- Mo in place of one Al atom 5.7 Å below the Al-terminated NiAl(100) surface: rev-vdW-DF2 vertical position of Mo above the clean surface's outermost atoms -5.71 Å, deviation of the molybdenum atom from the regular lattice position 0.02 Å, shortest Mo–Ni distance 2.51 Å, shortest Mo–Al distance 2.87 Å, Bader net atomic charge Q(Mo) 0.38 e, largest atomic displacement in the host lattice 0.06 Å